First-principles data

- bixbyite In$_{2}$O$_{3}$ [Ia-3, #206], point defect N$_{i}$, charge +2, spin 1/2, about C1 symmetry: DFT-HSE06 net spin magnetization summed over all In sites 0.02 electrons, net spin magnetization summed over all N sites 0.65 electrons, net spin magnetization summed over all O sites 0.33 electrons